Computed values

DFT (r2SCAN) predicts that Ba2Cu2HfSeS4 (space group C2/m) (remark: doubtful: the gap is so narrow that the bands may be inverted) has a hole mass (harmonic mean over directions) of 0.609 m_e.